Computed values

a 2-atom Rh cluster on TiN(111), with a full layer of O in the places of the next N (unreacted with the surface) was studied in RPBE (remark: the same calculation in r2SCAN+rVV10 missed its lab check; rests on an intact structure that is metastable against reacting with the surface; an idealized termination), where its energy of the heaped or upright form less the flat-lying form equals 0.25 eV.
Within r2SCAN+rVV10, a 4-atom Ir cluster on Si(111), with one CH3 on each top Si atom (unreacted with the surface) (remark: this method missed its lab check) is found to have an energy of the heaped or upright form less the flat-lying form of -0.43 eV.
Mo_3/SiO2(101) (α-cristobalite, 4.9 Si-CH3 nm⁻²) (unreacted with the surface) was studied in r2SCAN+rVV10 (remark: this method missed its lab check; rests on an intact structure that is metastable against reacting with the surface), where its energy of the heaped or upright form less the flat-lying form equals -0.28 eV.
Mo_2 cluster on 1L-MoS2 (unreacted with the surface) was studied in HSE06+D3(BJ)//r2SCAN+rVV10 (remark: the same calculation in r2SCAN+rVV10 missed its lab check; rests on an intact structure that is metastable against reacting with the surface), where its energy of the heaped or upright form less the flat-lying form equals 0.24 eV.